Simulation summary

formula  space group  method  remark  result
BaSrAgBi  F-43m  HSE  without LO-TO splitting  highest optical phonon frequency at Γ 97 cm^-1
In2Ti6O  Fm-3m  TPSSh  doubtful  computed Eg (direct) 0.501 eV